According to PBEsol, F at the asymmetric 52.2° grain boundary (3 -4 0)/(2 -11 10) (Σ75) in fcc Ir (lowest arrangement found, 3.61 solute atoms per nm²) (remark: not checked against measurements; the solute changed the boundary's structure) has an average E_seg per solute atom with respect to the preferred site in bulk Ir, negative if bound of -2.76 eV.